First-principles data

Crystal & Symmetry & Case & Theory & Remark & Result \\
\hline
the aqueous cleavage of the Al-N bond of [Al(OH)3-NH2]⁻ (a cluster model of AlN in an alkali) by acid hydrolysis with H3O⁺ & - & 3 further explicit waters, etchant at 1 mol/L, hydrolysis & ωB97M-V/SMD//B3LYP-D4 & this method missed its lab check; includes the metal's uptake of water; the metal may hold too few waters & Gibbs free energy of the reactant complex relative to the separated reactants at 25 °C -105.7 kJ/mol; activation free energy ΔG‡ for breaking the Al-N bond at 25 °C (referenced to infinitely separated reactants) -76.6 kJ/mol; Gibbs free energy of the product complex relative to the separated reactants at 25 °C -119.6 kJ/mol \\
gas-phase ion-pair formation e⁻ + La(OMe)3 → La(OMe)2⁺ + OCH3⁻ + e⁻ & - & - & PBE0-D3(BJ)//ωB97X-D3(BJ) & not checked against measurements & thermochemical reaction threshold ΔE(0 K) 7.83 eV \\
two-atom system of uncharged Cu and Rh in free space & - & lowest state found, E(AB) − E(A) − E(B) & scalar-relativistic r2SCAN & not checked against measurements & interaction potential at an internuclear distance of 0.3 Å 8265.8 eV; interaction potential at an internuclear distance of 0.35 Å 5551.8 eV; interaction potential at an internuclear distance of 0.4 Å 3844.0 eV; interaction potential at an internuclear distance of 0.45 Å 2754.8 eV; interaction potential at an internuclear distance of 0.5 Å 2019.6 eV; interaction potential at an internuclear distance of 0.6 Å 1052.5 eV \\
Al(acac)(CH3)2 adsorbed on Al/Co-terminated CoAl(110) & - & acac: acetylacetonate & detailed balance with unit sticking on rev-vdW-DF2 & this method missed its lab check on binding energies & log10(k$_d$/s⁻¹) for desorption at 200 °C -0.2; log10(k$_d$/s⁻¹) for desorption at 300 °C 3.7; log10(k$_d$/s⁻¹) for desorption at 400 °C 6.3 \\
hydroxylated monoclinic HfO2(-111), with 2.3 terminal OH and 2.3 bridging OH per nm² & - & surface Hf atom (bonded to 6 O, and to O of the adsorbate; 1.9 Å below the adsorbate-free surface's top heavy atom) beside intact adsorbed N2O, coverage 0.76 per nm² & HSE06 ΔSCF on r2SCAN+rVV10 geometries & its lab check passed, but had no case like this; its calibration, in a metal, may not carry over; less sure for a transition metal in a compound & Hf 4f7/2 BE (vs. E$_{vac}$ of the adsorbate-free surface, one-point calibration to experiment) 21.53 eV \\
α-silicon nitride & - & rhenium substitutional on silicon, Wyckoff position 6c, coordinated by 4 N at an average distance of 1.74 Å, most favourable growth conditions, Δμ_Re = 0 eV and Δμ_Si = -1.6 eV relative to the elemental phases & r2SCAN with HSE06 band edges & an unsure finite-size correction; not checked against measurements & E$_f$(q = +3, E$_F$ = E$_{VBM}$) 0.92 eV; E$_f$(q = -3, E$_F$ = E$_{VBM}$) 18.56 eV; E$_f$(q = -4, E$_F$ = E$_{VBM}$) 24.37 eV; E$_f$(q = -5, E$_F$ = E$_{VBM}$) 30.54 eV \\
anatase TiO$_2$ supercell of 16 formula units with 1 La substituting for Ti and 1 F for O & - & lowest-energy configuration found, zero stress, space group Pm, axes of the ideal anatase cell with a ≤ b & DFT-LDA & the same calculation in r2SCAN+rVV10 missed its lab check; the cell is polar, so this may be a frozen ferroelectric's response & soft-mode frequency along the a axis 240 cm-1; soft phonon frequency for polarization along b 245 cm-1; soft-mode frequency along the c axis 313 cm-1; fraction of the a-axis ionic permittivity due to the soft mode 0.30; soft-mode fraction of the ionic dielectric tensor component ε$_{ion}$,bb 0.21; relative contribution of the soft mode to the lattice dielectric constant along c 0.32 \\
SrF$_2$(111) facet & - & ligand transfer F* + Si(CH3)4 → CH3* + SiF(CH3)3, which hands CH3 to a top Sr atom (originally bonded to 7 F), cell area 1.29 nm² & rev-vdW-DF2//r2SCAN+rVV10 & not checked against measurements & adsorption energy E$_{ads}$ prior to reaction, with negative values for exothermic adsorption -0.29 eV; reaction energy ΔE = E(separated products) − E(separated reactants) 1.56 eV; energy of reaction from the isolated reactants to the adsorbed products, without desorption 1.09 eV; desorption energy of the gaseous reaction product 0.47 eV \\
alpha-quartz silica & No. 154 & phosphorus substitutional on silicon complexed with interstitial oxygen, charge +1, atom: P with 4 O at 1.52 to 1.58 Å, part of the defect & r2SCAN ΔSCF & such values missed their lab check, which had only other elements & P 2p XPS chemical shift vs. P on the Si site (q = +1) -0.17 eV; initial-state contribution to the P 2p core-level shift relative to substitutional P on the Si site in charge state +1 -0.07 eV; core-hole screening contribution to the P 2p binding-energy shift with respect to substitutional P_Si with charge +1 -0.10 eV \\
In-Ga-Zn oxide (amorphous, 2:1:1 metal atomic ratio) & - & O atom (neighbours Ga at 1.98 Å (which has 4 O), In at 2.12 Å (5 O), Zn at 2.15 Å (5 O), In at 2.19 Å (6 O); 3.67 Å from the defect) at interstitial H (charge -1; as H on metal; nearest metals Ga at 1.8 Å, In at 2.0 Å, Zn at 2.5 Å, In at 3.1 Å and Ga at 3.2 Å) & HSE06 ΔSCF on r2SCAN geometries & not checked against measurements; a learned potential made the glass; usually not the lowest form at this charge; without the cell's charged background, about 0.2 eV higher per unit of positive charge & O 1s binding energy relative to the average for oxygen in the defect-free film -0.01 eV \\
WCl6 adsorbed on bare C54-TiSi2(001) & - & coverage 0.64 per nm², intact & rev-vdW-DF2 & not checked against measurements; the thin slab distorts; the surface is metastable, as it has a lower form; at best metastable, as a reacted form is lower in r2SCAN+rVV10 & energy of adsorption, negative when adsorption is favorable -3.83 eV \\
In-Ga-Zn oxide (amorphous, 1:2:1 metal atomic ratio) & - & O atom (bonded to 2 In, 1 Ga and 1 Zn; 3.81 Å from the defect) at an O vacancy (charge +2; the missing O was bonded to 2 In and 1 Ga; nearest metals In at 2.4 Å, Ga at 2.6 Å, Ga at 2.8 Å, In at 3.0 Å and Ga at 3.2 Å) & HSE06 on r2SCAN geometries & such values missed their lab check; a learned potential made the glass & oxygen-17 quadrupolar coupling C_Q 1.09 MHz \\